DFT results

We ran GGA-PBEsol on Ag8SF6 (R-3, no. 148) and found that its bulk modulus is 75 GPa.

When Ta2CrFe (P4/mmm, no. 123) is calculated with BEEF-vdW (remark: without LO-TO splitting), the highest zone-center phonon frequency is 294 cm-1.

When ordered BeS0.5Te0.5 (I-42d, no. 122) (+3.6% isotropic strain within the (001) plane) is calculated with DD-RSH-CAM, the calculated smallest direct gap is 2.973 eV.

When BeZn3Te4 (P-4m2, no. 115) (-2.4% isotropic strain within the (100) plane) is calculated with r2SCAN+D3(BJ)-ATM, the mean electronic relative permittivity is 7.612 and the long-wavelength refractive index (mean over directions) is 2.759.

We ran DFT-LDA on Na2HgSnSSe3 (Cm, no. 8) and found that its mean electron effective mass is 0.14 m_e.

When AlBP2 (P-4m2, no. 115) (under 12 GPa) is calculated with TPSSh, the volume is 15 Å³/atom.

When In5Ga2P5As2 (R3m) (+1.5% biaxial strain in the (0001) plane, other dimensions held) is calculated with HSE, the lowest optical phonon at the zone centre (negative if imaginary) is 32.16 cm⁻¹.

When MnPdNi2 (P4/mmm, no. 123) is calculated with PET-OMat-S (machine-learned potential), the formation energy is -0.1 eV/atom.